Calculated properties

CaF2 in Fm-3m, (111) surface, 6.3 Å film by PBEsol -> surface energy 0.4 J/m² [experiment: surface energy = 0.45 J/m² (single crystal, (111) face, low temperature, cleavage)]
pyrite-type PtP2(0 0 1) surface in No. 205, 5.7 Å thick layer by r2SCAN -> surface energy 1.3 J/m²
alpha-quartz SiO2(0001) surface in No. 154, 9.2 Å thick layer by CHGNet 0.3.0 (machine-learned potential) -> surface energy 2.2 J/m² [experiment: SiO2 (quartz, P3121): mean surface energy = 0.78 J/m² (powder)]
PtAs in P63/mmc, (11-20) surface, 3.9 Å film by PBEsol -> surface energy 0.4 J/m²
ordered Si1.5Ge0.5C(1 0 0) surface in No. 119, 8.2 Å thick layer by MACE-MPA-0 (machine-learned potential) -> surface energy 1.5 J/m²
rock-salt RbCl(0 0 1) surface, 13.4 Å thick layer by MS2 (remark: doubtful: it includes the strain energy of another functional's geometry) -> surface energy 0.1 J/m²
ZnCu3Ce2(0 1 0) surface in No. 8, 4.4 Å thick layer by PBEsol -> surface energy 1.4 J/m²
Zn2SnO4 in Pbam, (010) surface, 14.6 Å film by MS2 (remark: doubtful: it includes the strain energy of another functional's geometry) -> surface energy 0.5 J/m²
cubic Na2S(1 1 0) surface, 11.6 Å thick layer by MACE-MPA-0+D3(BJ) (machine-learned potential) -> surface energy 0.6 J/m²
IrPtSi2 in Pmn21, (100) surface, 7.1 Å film by r²SCAN+rVV10 (remark: doubtful: it includes the strain energy of another functional's geometry) -> surface energy 2.4 J/m²
GaCuSeTe(0 1 0) surface in No. 9, 12.3 Å thick layer by PBEsol -> surface energy 0.4 J/m²
rock-salt ZrN(1 1 0) surface, 9.7 Å thick layer by PBE (remark: doubtful: it includes the strain energy of another functional's geometry) -> surface energy 2.6 J/m²
zinc-blende InP in F-43m, (110) surface, 12.6 Å film by PBE -> surface energy 0.6 J/m² [experiment: surface energy = 0.86 J/m² (single crystal, (110) face, indentation bend fracture)]
ordered Sn0.25Ge0.75Se0.5Te0.5(0 1 0) surface in No. 8, 8.2 Å thick layer by PBEsol -> surface energy 0.3 J/m²
ordered Cd0.5Zn0.5S(11-20) surface in No. 156, 7.9 Å thick layer by PBE (remark: doubtful: it includes the strain energy of another functional's geometry) -> surface energy 0.3 J/m²
RuIr in R-3m, (11-20) surface, 6.7 Å film by rev-vdW-DF2 (remark: doubtful: it includes the strain energy of another functional's geometry) -> surface energy 3.4 J/m²